formula & symmetry & case & theory & result \\
\hline
LiAsO$_{3}$ & R$\bar{3}$c & biaxially strained by +0.5% in the (0001) plane & PBEsol & energy relative to the unstrained cell 0.090 meV/atom; mean in-plane stress, positive in tension 0.723 GPa \\
MoRu & P4/mmm & - & RPBE & density of states within about 0.2 eV of the Fermi level 1.113 states/eV per atom; mean Fermi velocity 5.766 10⁵ m/s \\